Calculated properties

compound; space group; system; method; remark; result
indium gallium zinc oxide (ZnInGaO₄); R3m; B incorporated on the Ga sublattice, chemically ordered cell with 1 × 10²⁰ neutral defects per cm³, at 300 K within the relaxation time approximation; HSE06 (partly with r2SCAN force constants) + T-matrix and Boltzmann transport; "the same calculation in r2SCAN missed its lab check; the real, disordered material conducts heat much less well"; "frequency up to which the spectral thermal conductivity integrates to 50% of κ_lat 1.5 THz; phonon mean-free-path threshold below which 50% of heat conduction occurs 250 nm"
initially bare Cu(111), then modified (added F: 4.6 per nm²); -; recoil ejection of F from the surface, kick along the outward normal to the F atom, which has 3 F-Cu bonds to the surface and is outermost, 0.66 nm² cell at 0 K; r2SCAN meta-GGA; this method missed its lab check on differences between elements' cohesive energies; single-point removal energy of neutral F with no geometry optimization 4.02 eV